First-principles data

Li2S4SiSr (space group I-42m, no. 121) was studied in DFT (r2SCAN), where its formation energy from the elements equals -1.58 eV atom⁻¹.

Within r2SCAN linear response, CoCsO2 (space group C2, no. 5) is found to have a spin-wave bandwidth (linear response) of 114 meV, a Weiss constant θ from linear-response Jij of -568 K and a spin-wave speed c from linear-response exchange parameters of 36.6 km/s.

Within DFT (r2SCAN), AsCoNi (space group F-43m, no. 216) is found to have a net magnetization of 0.00 Bohr magnetons per atom.

Within DFT (r2SCAN), SrFeNiAs2 (space group I-4m2) is found to have a largest site-resolved magnetic moment of 2.67 μB, a saturation magnetic polarisation Js of 0.00 T, a magnitude of the spin polarization at the Fermi level of 0.0 % and an energy of the lowest non-ferromagnetic order relative to the ferromagnetic state of -216 meV per magnetic atom.

Within G0W0 with the Bethe-Salpeter equation (from r2SCAN), BLiO4Si (space group I-4, no. 82) (remark: estimated for the indirect exciton, with the direct one at 9.60 eV) is found to have a calculated G0W0+BSE optical gap of 9.05 eV.

Na8Ta2S9 (space group P-1) was studied in DFT (r2SCAN), where its volume per atom equals 26.9 A^3/atom.

BeHfN2 (space group P3m1) was studied in r2SCAN+rVV10, where its formation energy from the elements equals -1.50 eV atom⁻¹.

SCl6 (sulfur hexachloride) (space group R3m, no. 160) was studied in rev-vdW-DF2, where its mass density equals 1.71 g/cm3 and its formation energy ΔEcp relative to the most competing phases equals 63 meV atom⁻¹.